Calculated properties

compound	system	functional	remark	result
a-SiO2 with 4.1 surface OH sites per nm²	band of the bend of SiH bonded to two Cl and O (mixed with the skeletal bend at SiH bonded to two Cl and O; the higher in wavenumber of 2 such; one mode per cell) at the reacting site after the step O-H* + SiHCl3 → O-SiHCl2* + HCl, cell area 1.5 nm²	rev-vdW-DF2	not checked against measurements; one small patch, and a learned potential made the glass; the product may have lower forms	infrared intensity (per cell, field normal to the surface) 4.5 km/mol
Si(110) covered with hydrogen except at the reacting site	band of the bend of SiH bonded to three Si (6 modes per cell) at the reacting site after the step AsH3(g) → AsH2* + H* (at two bonded surface atoms (bare Si and bare Si)), cell area 1.3 nm²	PBEsol	not checked against measurements; the product may have lower forms; rough, from few k-points	infrared intensity (per cell, summed over both in-plane directions) 1600 km/mol